tetragonal Ru<sub>4</sub>Co<sub>3</sub> (#139) by PET-OMat-S (machine-learned potential) → stiffness matrix element C44 193.3 GPa, ν<sub>H</sub> 0.240, longitudinal acoustic velocity (polycrystalline average) 6.065 km/s, polycrystalline transverse sound velocity 3.547 km/s, θ<sub>D</sub> from elastic constants 503.9 K
tetragonal CrRh<sub>2</sub> (#139) by AM05 → average volume per atom 13 Å³/atom